Computed values

Within r2SCAN meta-GGA, Mo-site Cu at the commensurate tetragonal MoSi₂(110)/TiN(111) heterointerface, Ti-terminated on the TiN side (one solute atom per 0.71 nm², matched at 4:9 surface cells, rotated by 0.1°, TiN strained by 0.9% and 0.6%) (remark: not checked against measurements; an idealized interface, with no sites tried inside the TiN; the conductor would break within itself first) is found to have a segregation energy at the TiN fracture surface relative to substitutional solute in bulk MoSi₂ (negative if favourable) of -1.58 eV.

Within r2SCAN meta-GGA, P substituting for Si at the coincidence interface of tetragonal MoSi2(110) with Si-terminated 3C-SiC(111) (one solute atom per 0.71 nm², matched at 4:9 surface cells, rotated by 0.1°, SiC strained by -2% and -2.3%) (remark: not checked against measurements; an idealized interface, with no sites tried inside the SiC) is found to have an energy to move a solute from a substitutional site in bulk MoSi₂ to the MoSi₂ fracture surface (negative if bound) of -0.45 eV.